First-principles data

Sn2GeSi (P-4m2) | DFT (LDA) | cell volume per atom 26.5 Å³/atom
B6AlSb7 (Cm) | DFT (PBE) | lattice constant a 16.76 angstrom | cell length b 3.814 angstrom | length of lattice vector c 9.400 angstrom | calculated density 5.632 g/cm3 | mean nearest-neighbor separation 2.317 angstrom | cell angle beta (conventional cell) 112.1 °
WVCN (P2/m) | PET-OMat-S (machine-learned potential) (remark: without LO-TO splitting) | highest-frequency Γ mode without LO–TO splitting 795 cm^-1
La2ScAlO6 (I4/m), +2% strain along the [100] axis, no transverse cell relaxation | DFT (PBEsol) | hole effective mass (harmonic mean over directions) 1.028 m_e | ΔE vs. the undeformed cell 3.932 meV atom⁻¹ | uniaxial stress σ (positive in tension) 5.588 GPa
GeBi2Te4, sheet | revPBE | calculated direct band gap 0.607 eV
In3GaSe4 (P3m1), ε_biax = +1% in the (10-10) plane | MACE-MPA-0+D3(BJ) (machine-learned potential) | ΔE vs. the undeformed cell 0.956 meV atom⁻¹ | average in-plane normal stress (+ tensile, − compressive) 0.518 GPa
Ga4PAs2Sb (Cm) | DFT (PBE) | lowest zone-centre optic mode frequency (negative when imaginary) 50.95 cm^-1
TiNbCl6 (Fm-3m), at 2 GPa | DFT (PBEsol) | lattice constant a 9.423 angstrom | calculated density 2.806 g/cm3 | mean nearest-neighbor separation 2.343 angstrom | shortest Cl–neighbor distance in the first coordination shell 2.339 angstrom | distance from Cl to its farthest first-shell neighbor 2.373 angstrom | volume change -3.090 %
In2AlBN4 (Cm) | HSE06@PBE | calculated energy band gap 1.75 eV
WV2ReS8 (P-6m2) | vdW-DF-C09 | magnetic moment 0.05 Bohr magnetons per atom
CrCo2Al (Fm-3m) | DFT (LDA) | electronic density of states near the Fermi level (within about 0.2 eV) 1.061 states/eV per atom | average band velocity magnitude at EF 1.216 10⁵ m/s | spin polarization ratio near the Fermi energy 95.44 % | largest local spin magnetic moment μ_spin 1.385 Bohr magnetons
TaNbO2S2 (Cm) | PBE+D3(BJ) | shortest Ta–neighbor distance in the first coordination shell 2.029 angstrom | distance from Ta to its farthest first-shell neighbor 2.123 angstrom